## volume diffusion of molybdenum in ruthenium
PBEsol results
remark: the same calculation in r2SCAN missed its lab check
substitutional molybdenum energy relative to the most stable molybdenum state there: 0.00 eV
energy difference between the substitutional Mo–vacancy pair on Ru sites and the most stable state of Mo there: 3.04 eV